Simulation summary

Formula  Symmetry  Method  Result
RbCaHgCl5  #15  r2SCAN+rVV10  Rb 4p electron count per atom (filled states) 6.0; centre of gravity of the occupied Rb 4p states with respect to the top of the valence band -8.35 eV; Hg 5d electron count per atom (filled states) 10; centre of gravity of the occupied Hg 5d states with respect to the top of the valence band -4.97 eV; Cl 3p electron count per atom (filled states) 5.7; centre of gravity of the occupied Cl 3p states with respect to the top of the valence band -1.09 eV
Li3Pd4Sb  I4/mmm  r2SCAN  Pd 4d electron count per atom (filled states) 9.5; band center ε_4d − EF of occupied Pd states -3.03 eV; Sb 5s electron count per atom (filled states) 1.5; band center ε_5s − EF of occupied Sb states -10.40 eV; Sb 5p electron count per atom (filled states) 3.5; band center ε_5p − EF of occupied Sb states -4.49 eV
Pd2RhTe6  #162  r2SCAN+rVV10  Pd 4d electron count per atom (filled states) 9.1; band center ε_4d − EF of occupied Pd states -3.77 eV; Rh 4d electron count per atom (filled states) 8.3; band center ε_4d − EF of occupied Rh states -2.81 eV; Te 5s electron count per atom (filled states) 1.9; band center ε_5s − EF of occupied Te states -11.63 eV
C12H8N2O9P2VZn2  #2  r2SCAN+rVV10  V 3d electron count per atom (filled states) 3.1; centre of gravity of the occupied V 3d states with respect to the top of the valence band -3.57 eV; C 2p electron count per atom (filled states) 2.6; centre of gravity of the occupied C 2p states with respect to the top of the valence band -5.89 eV; P 3p electron count per atom (filled states) 1.0; centre of gravity of the occupied P 3p states with respect to the top of the valence band -7.12 eV
Rb2Np3O8(TeO3)2  #2  r2SCAN+U  Te 5s electron count per atom (filled states) 1.3; centre of gravity of the occupied Te 5s states with respect to the top of the valence band -8.13 eV; Te 5p electron count per atom (filled states) 1.9; centre of gravity of the occupied Te 5p states with respect to the top of the valence band -4.11 eV; O 2p electron count per atom (filled states) 4.6; centre of gravity of the occupied O 2p states with respect to the top of the valence band -2.42 eV
HfTiInC  #186  r2SCAN  Hf 5d electron count per atom (filled states) 3.0; Ti 3d electron count per atom (filled states) 2.8; band center ε_3d − EF of occupied Ti states -2.17 eV; In 5s electron count per atom (filled states) 1.2; band center ε_5s − EF of occupied In states -5.40 eV; In 5p electron count per atom (filled states) 2.3
Y2CuAl  #225  r2SCAN  Y 4d electron count per atom (filled states) 2.1; band center ε_4d − EF of occupied Y states -1.97 eV; Cu 3d electron count per atom (filled states) 9.7; band center ε_3d − EF of occupied Cu states -2.89 eV; Al 3p electron count per atom (filled states) 2.6; band center ε_3p − EF of occupied Al states -1.71 eV
RbV3O6(SeO3)2  #173  r2SCAN  Rb 4p electron count per atom (filled states) 6.0; centre of gravity of the occupied Rb 4p states with respect to the top of the valence band -8.62 eV; V 3d electron count per atom (filled states) 2.9; centre of gravity of the occupied V 3d states with respect to the top of the valence band -3.20 eV; Se 4p electron count per atom (filled states) 2.0; centre of gravity of the occupied Se 4p states with respect to the top of the valence band -4.80 eV
Sc4CS  #74  r2SCAN  Sc 3d electron count per atom (filled states) 1.8; band center ε_3d − EF of occupied Sc states -1.86 eV; C 2p electron count per atom (filled states) 3.5; band center ε_2p − EF of occupied C states -2.54 eV; S 3p electron count per atom (filled states) 4.7; band center ε_3p − EF of occupied S states -5.37 eV
La5Ru3Al2  I213  r2SCAN  La 5d electron count per atom (filled states) 2.2; band center ε_5d − EF of occupied La states -1.99 eV; La 4f electron count per atom (filled states) 0.2; band center ε_4f − EF of occupied La states -1.53 eV; Ru 4d electron count per atom (filled states) 7.4; band center ε_4d − EF of occupied Ru states -2.04 eV
NbFe2Pt3  P4/mmm  r2SCAN  Nb 4d electron count per atom (filled states) 4.2; band center ε_4d − EF of occupied Nb states -2.71 eV; Fe 3d electron count per atom (filled states) 6.5; band center ε_3d − EF of occupied Fe states -3.39 eV; Pt 5d electron count per atom (filled states) 9.0; band center ε_5d − EF of occupied Pt states -3.97 eV
ThReI  #166  r2SCAN+rVV10  I 5p electron count per atom (filled states) 5.2; band center ε_5p − EF of occupied I states -4.00 eV
CaZn7O8  #156  r2SCAN  Zn 3d electron count per atom (filled states) 9.9; centre of gravity of the occupied Zn 3d states with respect to the top of the valence band -4.49 eV; O 2p electron count per atom (filled states) 5.4; centre of gravity of the occupied O 2p states with respect to the top of the valence band -2.67 eV
Na2Ho2B2TeO10  #14  r2SCAN  Te 5p electron count per atom (filled states) 1.3; centre of gravity of the occupied Te 5p states with respect to the top of the valence band -5.46 eV; O 2p electron count per atom (filled states) 5.0; centre of gravity of the occupied O 2p states with respect to the top of the valence band -2.29 eV
LuNb6Cl18  #148  r2SCAN+rVV10  Lu 5d electron count per atom (filled states) 1.7; Lu 4f electron count per atom (filled states) 14; centre of gravity of the occupied Lu 4f states with respect to the top of the valence band -5.06 eV; Nb 4d electron count per atom (filled states) 3.8; centre of gravity of the occupied Nb 4d states with respect to the top of the valence band -3.33 eV; Cl 3p electron count per atom (filled states) 5.3
double perovskite La2ZnRhO6  -  r2SCAN  La 5d electron count per atom (filled states) 1.1; centre of gravity of the occupied La 5d states with respect to the top of the valence band -3.61 eV; La 4f electron count per atom (filled states) 0.2; centre of gravity of the occupied La 4f states with respect to the top of the valence band -2.60 eV; Zn 3d electron count per atom (filled states) 9.9; centre of gravity of the occupied Zn 3d states with respect to the top of the valence band -5.41 eV
MgHfZr2  R-3m  r2SCAN  Hf 5d electron count per atom (filled states) 3.0; band center ε_5d − EF of occupied Hf states -1.50 eV; Zr 4d electron count per atom (filled states) 3.2; band center ε_4d − EF of occupied Zr states -1.35 eV
C4H4AgN3O2  #29  r2SCAN+rVV10  Ag 4d electron count per atom (filled states) 9.9; centre of gravity of the occupied Ag 4d states with respect to the top of the valence band -1.34 eV; C 2p electron count per atom (filled states) 2.4; centre of gravity of the occupied C 2p states with respect to the top of the valence band -6.09 eV; O 2p electron count per atom (filled states) 4.7; centre of gravity of the occupied O 2p states with respect to the top of the valence band -3.03 eV
C3H11N6O3PS2  #2  r2SCAN+rVV10  O 2p electron count per atom (filled states) 4.7; centre of gravity of the occupied O 2p states with respect to the top of the valence band -3.59 eV; N 2p electron count per atom (filled states) 4.0; centre of gravity of the occupied N 2p states with respect to the top of the valence band -6.13 eV; S 3p electron count per atom (filled states) 4.6; centre of gravity of the occupied S 3p states with respect to the top of the valence band -1.36 eV
ScFeRuP2  #119  r2SCAN  P 3p electron count per atom (filled states) 3.5; band center ε_3p − EF of occupied P states -5.61 eV
SrMn2(PO4)2  #2  r2SCAN+U  Mn 3d electron count per atom (filled states) 5.2; centre of gravity of the occupied Mn 3d states with respect to the top of the valence band -2.29 eV; P 3p electron count per atom (filled states) 1.0; centre of gravity of the occupied P 3p states with respect to the top of the valence band -6.03 eV; O 2p electron count per atom (filled states) 5.1; centre of gravity of the occupied O 2p states with respect to the top of the valence band -3.83 eV
CoBi3  #14  r2SCAN+rVV10  Co 3d electron count per atom (filled states) 8.0; band center ε_3d − EF of occupied Co states -1.70 eV; Bi 6s electron count per atom (filled states) 1.9; band center ε_6s − EF of occupied Bi states -11.01 eV; Bi 6p electron count per atom (filled states) 3.1; band center ε_6p − EF of occupied Bi states -3.09 eV
Cs2Cd2S3  #12  r2SCAN+rVV10  Cs 5p electron count per atom (filled states) 6.0; centre of gravity of the occupied Cs 5p states with respect to the top of the valence band -8.14 eV; Cd 4d electron count per atom (filled states) 10; centre of gravity of the occupied Cd 4d states with respect to the top of the valence band -7.92 eV; S 3p electron count per atom (filled states) 5.3; centre of gravity of the occupied S 3p states with respect to the top of the valence band -1.66 eV
langasite-type Ca3Ga3TaSi2O14  -  r2SCAN  Ga 4s electron count per atom (filled states) 0.5; centre of gravity of the occupied Ga 4s states with respect to the top of the valence band -5.61 eV; Ga 4p electron count per atom (filled states) 0.8; centre of gravity of the occupied Ga 4p states with respect to the top of the valence band -3.42 eV; Ta 5d electron count per atom (filled states) 2.3; centre of gravity of the occupied Ta 5d states with respect to the top of the valence band -3.33 eV
La2MgAlN  #123  r2SCAN  N 2p electron count per atom (filled states) 4.2; band center ε_2p − EF of occupied N states -3.14 eV
Cu6AgGa6  #71  r2SCAN  Ga 4p electron count per atom (filled states) 2.4; band center ε_4p − EF of occupied Ga states -4.13 eV
CoSbS  Pca21  r2SCAN  S 3p electron count per atom (filled states) 4.5; centre of gravity of the occupied S 3p states with respect to the top of the valence band -4.08 eV
Ba2Mg6Zn  #12  r2SCAN  Ba 5p electron count per atom (filled states) 6.0; band center ε_5p − EF of occupied Ba states -14.11 eV; Zn 3d electron count per atom (filled states) 10; band center ε_3d − EF of occupied Zn states -7.08 eV
HoTi2Ga4  #139  r2SCAN  Ga 4p electron count per atom (filled states) 2.3; band center ε_4p − EF of occupied Ga states -3.07 eV
ordered SbTe0.5Se2.5  #63  r2SCAN+rVV10  Sb 5s electron count per atom (filled states) 1.9; band center ε_5s − EF of occupied Sb states -8.65 eV; Sb 5p electron count per atom (filled states) 2.5; Te 5s electron count per atom (filled states) 1.9; band center ε_5s − EF of occupied Te states -12.01 eV; Te 5p electron count per atom (filled states) 3.3
Cs2LaNp3O12  #12  r2SCAN+U  Np 6d electron count per atom (filled states) 1.7; centre of gravity of the occupied Np 6d states with respect to the top of the valence band -3.15 eV; Np 5f electron count per atom (filled states) 3.5; centre of gravity of the occupied Np 5f states with respect to the top of the valence band -1.52 eV; O 2p electron count per atom (filled states) 4.5; centre of gravity of the occupied O 2p states with respect to the top of the valence band -2.03 eV
KLiTiSe3  C2/c  r2SCAN+rVV10  K 3p electron count per atom (filled states) 6.0; centre of gravity of the occupied K 3p states with respect to the top of the valence band -13.65 eV; Ti 3d electron count per atom (filled states) 2.6; centre of gravity of the occupied Ti 3d states with respect to the top of the valence band -2.56 eV; Se 4p electron count per atom (filled states) 4.9; centre of gravity of the occupied Se 4p states with respect to the top of the valence band -2.32 eV